Calculated properties

At the r2SCAN+rVV10 level, GaN (wurtzite), Mg content 16.7% and Ti content 16.7% of cation sites ((0001) film at +2% biaxial strain, one quasi-random Ga32Mg8Ti8N48 cell, uniform polarization reversal through the layered hexagonal structure) shows a mean travel of the anions relative to the cations of 1.146 Å and an effective charge of an anion over its travel of -3.10 e.